Sc2ZrO5 [Cmc2_1, No. 36], temperature: 300 | Boltzmann equation in PET-MAD, on a structure that the potential relaxed and DFT didn't | directionally averaged lattice contribution to the thermal conductivity at 300 K (MLFF + BTE): 10.25 W m⁻¹ K⁻¹ | highest principal lattice thermal conductivity at 300 K from the Peierls–Boltzmann equation with a machine-learned force field: 12.34 W m⁻¹ K⁻¹ | lattice thermal conductivity along the least conductive direction at 300 K (BTE, machine-learned potential): 8.29 W m⁻¹ K⁻¹ | ratio of maximum to minimum directional lattice thermal conductivity at 300 K from the Boltzmann transport equation with a machine learning interatomic potential: 1.49 | orientation-averaged phonon thermal conductivity at 300 K excluding phonon-isotope scattering (BTE with MLIP force constants): 10.30 W m⁻¹ K⁻¹ | average fractional linewidth Γ/ω at T = 300 K from the phonon BTE with an ML potential: 1.94 %
calcite-type VBO3 [R-3c], temperature: 300 | Boltzmann equation in PET-OMat, on a structure that the potential relaxed and DFT didn't (remark: without scattering by spins) | directionally averaged lattice contribution to the thermal conductivity at 300 K (MLFF + BTE): 30.88 W m⁻¹ K⁻¹ | highest principal lattice thermal conductivity at 300 K from the Peierls–Boltzmann equation with a machine-learned force field: 31.70 W m⁻¹ K⁻¹ | lattice thermal conductivity along the least conductive direction at 300 K (BTE, machine-learned potential): 29.24 W m⁻¹ K⁻¹ | ratio of maximum to minimum directional lattice thermal conductivity at 300 K from the Boltzmann transport equation with a machine learning interatomic potential: 1.08 | orientation-averaged phonon thermal conductivity at 300 K excluding phonon-isotope scattering (BTE with MLIP force constants): 31.15 W m⁻¹ K⁻¹ | a-axis lattice thermal conductivity at 300 K (BTE, machine-learned potential): 31.70 W m⁻¹ K⁻¹
Zn3Al2P2S3 [C2], temperature: 300, grain: 20 | Boltzmann equation in PET-MAD, on a structure that the potential relaxed and DFT didn't | directionally averaged lattice contribution to the thermal conductivity at 300 K (MLFF + BTE): 13.20 W m⁻¹ K⁻¹ | highest principal lattice thermal conductivity at 300 K from the Peierls–Boltzmann equation with a machine-learned force field: 14.58 W m⁻¹ K⁻¹ | lattice thermal conductivity along the least conductive direction at 300 K (BTE, machine-learned potential): 12.28 W m⁻¹ K⁻¹ | ratio of maximum to minimum directional lattice thermal conductivity at 300 K from the Boltzmann transport equation with a machine learning interatomic potential: 1.19 | orientation-averaged phonon thermal conductivity at 300 K excluding phonon-isotope scattering (BTE with MLIP force constants): 13.48 W m⁻¹ K⁻¹ | average fractional linewidth Γ/ω at T = 300 K from the phonon BTE with an ML potential: 1.16 %
ScGa(BO3)2 [R-3, No. 148], temperature: 300 | Boltzmann equation in PET-MAD, on a structure that the potential relaxed and DFT didn't | directionally averaged lattice contribution to the thermal conductivity at 300 K (MLFF + BTE): 13.25 W m⁻¹ K⁻¹ | highest principal lattice thermal conductivity at 300 K from the Peierls–Boltzmann equation with a machine-learned force field: 13.63 W m⁻¹ K⁻¹ | lattice thermal conductivity along the least conductive direction at 300 K (BTE, machine-learned potential): 12.50 W m⁻¹ K⁻¹ | ratio of maximum to minimum directional lattice thermal conductivity at 300 K from the Boltzmann transport equation with a machine learning interatomic potential: 1.09 | orientation-averaged phonon thermal conductivity at 300 K excluding phonon-isotope scattering (BTE with MLIP force constants): 13.43 W m⁻¹ K⁻¹ | average fractional linewidth Γ/ω at T = 300 K from the phonon BTE with an ML potential: 1.20 %
Sc3VO6 [R-3], temperature: 300 | Boltzmann equation in PET-OMat, on a structure that the potential relaxed and DFT didn't (remark: without scattering by spins) | directionally averaged lattice contribution to the thermal conductivity at 300 K (MLFF + BTE): 10.47 W m⁻¹ K⁻¹ | highest principal lattice thermal conductivity at 300 K from the Peierls–Boltzmann equation with a machine-learned force field: 10.61 W m⁻¹ K⁻¹ | lattice thermal conductivity along the least conductive direction at 300 K (BTE, machine-learned potential): 10.18 W m⁻¹ K⁻¹ | ratio of maximum to minimum directional lattice thermal conductivity at 300 K from the Boltzmann transport equation with a machine learning interatomic potential: 1.04 | orientation-averaged phonon thermal conductivity at 300 K excluding phonon-isotope scattering (BTE with MLIP force constants): 10.47 W m⁻¹ K⁻¹ | a-axis lattice thermal conductivity at 300 K (BTE, machine-learned potential): 10.61 W m⁻¹ K⁻¹
Al4GeO8 [C2/m], temperature: 300, grain: 20 | Boltzmann equation in PET-MAD, on a structure that the potential relaxed and DFT didn't | directionally averaged lattice contribution to the thermal conductivity at 300 K (MLFF + BTE): 26.49 W m⁻¹ K⁻¹ | highest principal lattice thermal conductivity at 300 K from the Peierls–Boltzmann equation with a machine-learned force field: 41.27 W m⁻¹ K⁻¹ | lattice thermal conductivity along the least conductive direction at 300 K (BTE, machine-learned potential): 15.60 W m⁻¹ K⁻¹ | ratio of maximum to minimum directional lattice thermal conductivity at 300 K from the Boltzmann transport equation with a machine learning interatomic potential: 2.65 | orientation-averaged phonon thermal conductivity at 300 K excluding phonon-isotope scattering (BTE with MLIP force constants): 26.87 W m⁻¹ K⁻¹ | average fractional linewidth Γ/ω at T = 300 K from the phonon BTE with an ML potential: 0.87 %
FeSi [P213], temperature: 300 | Boltzmann equation in PET-OMat, on a structure that the potential relaxed and DFT didn't | directionally averaged lattice contribution to the thermal conductivity at 300 K (MLFF + BTE): 17.36 W m⁻¹ K⁻¹ | highest principal lattice thermal conductivity at 300 K from the Peierls–Boltzmann equation with a machine-learned force field: 17.36 W m⁻¹ K⁻¹ | lattice thermal conductivity along the least conductive direction at 300 K (BTE, machine-learned potential): 17.36 W m⁻¹ K⁻¹ | ratio of maximum to minimum directional lattice thermal conductivity at 300 K from the Boltzmann transport equation with a machine learning interatomic potential: 1.00 | orientation-averaged phonon thermal conductivity at 300 K excluding phonon-isotope scattering (BTE with MLIP force constants): 17.64 W m⁻¹ K⁻¹ | average fractional linewidth Γ/ω at T = 300 K from the phonon BTE with an ML potential: 0.61 % [measured: thermal conductivity 10.13 W/(m K) (293 K)]
Mg3WO6 [R-3, No. 148], temperature: 300 | Boltzmann equation in PET-OMat, on a structure that the potential relaxed and DFT didn't | directionally averaged lattice contribution to the thermal conductivity at 300 K (MLFF + BTE): 3.29 W m⁻¹ K⁻¹ | highest principal lattice thermal conductivity at 300 K from the Peierls–Boltzmann equation with a machine-learned force field: 3.34 W m⁻¹ K⁻¹ | lattice thermal conductivity along the least conductive direction at 300 K (BTE, machine-learned potential): 3.19 W m⁻¹ K⁻¹ | ratio of maximum to minimum directional lattice thermal conductivity at 300 K from the Boltzmann transport equation with a machine learning interatomic potential: 1.05 | orientation-averaged phonon thermal conductivity at 300 K excluding phonon-isotope scattering (BTE with MLIP force constants): 3.30 W m⁻¹ K⁻¹ | average fractional linewidth Γ/ω at T = 300 K from the phonon BTE with an ML potential: 3.72 %
Al8BiP7 [F-43m, No. 216], temperature: 300 | Boltzmann equation in PET-MAD, on a structure that the potential relaxed and DFT didn't | directionally averaged lattice contribution to the thermal conductivity at 300 K (MLFF + BTE): 30.14 W m⁻¹ K⁻¹ | highest principal lattice thermal conductivity at 300 K from the Peierls–Boltzmann equation with a machine-learned force field: 30.14 W m⁻¹ K⁻¹ | lattice thermal conductivity along the least conductive direction at 300 K (BTE, machine-learned potential): 30.14 W m⁻¹ K⁻¹ | ratio of maximum to minimum directional lattice thermal conductivity at 300 K from the Boltzmann transport equation with a machine learning interatomic potential: 1.00 | orientation-averaged phonon thermal conductivity at 300 K excluding phonon-isotope scattering (BTE with MLIP force constants): 30.14 W m⁻¹ K⁻¹ | average fractional linewidth Γ/ω at T = 300 K from the phonon BTE with an ML potential: 0.39 %
In5P3S3 [Cm, No. 8], temperature: 300 | Boltzmann equation in PET-MAD, on a structure that the potential relaxed and DFT didn't | directionally averaged lattice contribution to the thermal conductivity at 300 K (MLFF + BTE): 9.59 W m⁻¹ K⁻¹ | highest principal lattice thermal conductivity at 300 K from the Peierls–Boltzmann equation with a machine-learned force field: 10.93 W m⁻¹ K⁻¹ | lattice thermal conductivity along the least conductive direction at 300 K (BTE, machine-learned potential): 8.43 W m⁻¹ K⁻¹ | ratio of maximum to minimum directional lattice thermal conductivity at 300 K from the Boltzmann transport equation with a machine learning interatomic potential: 1.30 | orientation-averaged phonon thermal conductivity at 300 K excluding phonon-isotope scattering (BTE with MLIP force constants): 9.61 W m⁻¹ K⁻¹ | average fractional linewidth Γ/ω at T = 300 K from the phonon BTE with an ML potential: 1.05 %
Zn2SnS4 [I-4, No. 82], temperature: 300 | Boltzmann equation in PET-MAD, on a structure that the potential relaxed and DFT didn't | directionally averaged lattice contribution to the thermal conductivity at 300 K (MLFF + BTE): 9.62 W m⁻¹ K⁻¹ | highest principal lattice thermal conductivity at 300 K from the Peierls–Boltzmann equation with a machine-learned force field: 9.85 W m⁻¹ K⁻¹ | lattice thermal conductivity along the least conductive direction at 300 K (BTE, machine-learned potential): 9.50 W m⁻¹ K⁻¹ | ratio of maximum to minimum directional lattice thermal conductivity at 300 K from the Boltzmann transport equation with a machine learning interatomic potential: 1.04 | orientation-averaged phonon thermal conductivity at 300 K excluding phonon-isotope scattering (BTE with MLIP force constants): 10.01 W m⁻¹ K⁻¹ | average fractional linewidth Γ/ω at T = 300 K from the phonon BTE with an ML potential: 1.10 %
PdIn2S4 [I4/m, No. 87], temperature: 300 | Boltzmann equation in PET-MAD, on a structure that the potential relaxed and DFT didn't | directionally averaged lattice contribution to the thermal conductivity at 300 K (MLFF + BTE): 7.24 W m⁻¹ K⁻¹ | highest principal lattice thermal conductivity at 300 K from the Peierls–Boltzmann equation with a machine-learned force field: 7.64 W m⁻¹ K⁻¹ | lattice thermal conductivity along the least conductive direction at 300 K (BTE, machine-learned potential): 7.05 W m⁻¹ K⁻¹ | ratio of maximum to minimum directional lattice thermal conductivity at 300 K from the Boltzmann transport equation with a machine learning interatomic potential: 1.08 | orientation-averaged phonon thermal conductivity at 300 K excluding phonon-isotope scattering (BTE with MLIP force constants): 7.32 W m⁻¹ K⁻¹ | average fractional linewidth Γ/ω at T = 300 K from the phonon BTE with an ML potential: 1.09 %